Simulation summary

Calculations on FeMn₂S₄ (space group Cm, No. 8) with r²SCAN (remark: doubtful: the average over energy may be far from the value at the Fermi level itself, and can even change the other way) yield a D(E) averaged from about 0.4 eV below to about 0.4 eV above EF of 0.459 states/eV per atom.

With r2SCAN+SOC, we obtain for Mg₄Pd₅Bi₄ (space group R3m, No. 160) a D(E) averaged from about 0.4 eV below to about 0.4 eV above EF of 0.351 states/eV per atom.

With r2SCAN+D3(BJ)+SOC, we obtain for a Sb_{S} center (site 3 of 5) in Sn₄S₅SeTe₂ (space group Pm, No. 6) (1 in 10) a D(E) averaged from about 0.4 eV below to about 0.4 eV above EF of 0.224 states/eV per atom.

Calculations on an Alᵢ[0] center in Zr₁₂InAl₃ (space group P4/mmm, No. 123) (32-atom cell) with PBEsol yield a D(E) averaged from about 0.4 eV below to about 0.4 eV above EF of 0.871 states/eV per atom.

With optB88-vdW, we obtain for a Ga_{Sc} center (next to 3 Se and 3 Te) in Sc₃Te₂Se₂ (space group P-1, No. 2) (1 in 12) a D(E) averaged from about 0.4 eV below to about 0.4 eV above EF of 0.320 states/eV per atom.

Calculations on a Cu_{Si}[0] center (next to 4 Ir and 1 Si) in Sr₂Ir₂CuSi₃ (space group Amm2, No. 38) (32-atom cell) with PBEsol yield a D(E) averaged from about 0.4 eV below to about 0.4 eV above EF of 0.440 states/eV per atom.

Calculations on Mg₄IrRhSn₂ (space group P-6m2, No. 187) with r²SCAN yield a D(E) averaged from about 0.4 eV below to about 0.4 eV above EF of 0.378 states/eV per atom.

With r²SCAN, we obtain for Ag substituting for Ni (site 1 of 5) in NbCrNi14 (space group P4/mmm) (1 in 28) a D(E) averaged from about 0.4 eV below to about 0.4 eV above EF of 1.032 states/eV per atom, a near-EF spin polarization of -37.42 %, a net spin magnetic moment per cell of 13.76 Bohr magnetons and a largest on-site spin moment of 2.349 Bohr magnetons.